When InSiTe₃ [C2/m] is calculated with GW (G₀W₀@r2SCAN), the theoretical minimum direct band gap is 1.31 eV, the VBM quasiparticle weight Z is 0.75, the QP renormalization factor Z_CBM is 0.78, the theoretical band gap with SOC is 1.08 eV and the theoretical direct band gap with SOC is 1.30 eV.